r2SCAN predicts that tetragonal K4Na4SOSe2 [I4mm, #107] has a highest zone-centre vibration of the computed cell of 273.3 cm⁻¹.

r²SCAN+D3(BJ)-ATM gives BaSrHfPtO6 [Cm] a highest zone-centre vibration of the computed cell of 819.5 cm⁻¹ and an energy of mixing from Sr2HfPtO6 and Ba2HfPtO6 in the C2/m structure of 11.90 meV/atom.

r2SCAN gives monoclinic ordered SnS$_{0.5}$Se$_{0.5}$ [Cm, #8] (remark: doubtful: the cell's symmetry or starting geometry may have kept it from a lower structure) a highest zone-centre vibration of the computed cell of 195.9 cm⁻¹.

rev-vdW-DF2 predicts that CsRb2KH4 [P4/mmm] has a highest zone-centre vibration of the computed cell of 666.7 cm⁻¹.

rigid-ion Morse (force field) predicts that rhombohedral ordered Sn$_{0.25}$Ge$_{0.75}$O$_2$ [R$\bar{3}$, #148] has a highest zone-centre vibration of the computed cell of 891.9 cm⁻¹.

PET-OMat-S (machine-learned potential) predicts that Ti3Pd [Pm-3n] has a highest zone-centre vibration of the computed cell of 301.5 cm⁻¹.

r2SCAN predicts that SnGeO2 [P21] has a highest zone-centre vibration of the computed cell of 510.1 cm⁻¹ and an energy of mixing from SnO and GeO in the P213 structure of -8.055 meV/atom.

r²SCAN+D3(BJ) predicts that monoclinic Rb$_2$CaSnO$_4$ [P2/m, #10] has a highest zone-centre vibration of the computed cell of 528.7 cm⁻¹.